First-principles data

[HISS] LiMn2GaO4 [I-42m] (remark: not the ground state): theoretical VBM–CBM gap = 2.72 eV
[TASK] NaBrF4 [I-4]: theoretical VBM–CBM gap = 4.56 eV
[HSE03] Sn2Pb3Se6 [C2]: theoretical VBM–CBM gap = 0.46 eV
[r2SCAN+SOC] Cd2SnSiAs4 [I-42m] (remark: doubtful: so small a gap may close between the k-points): theoretical VBM–CBM gap = 0.02 eV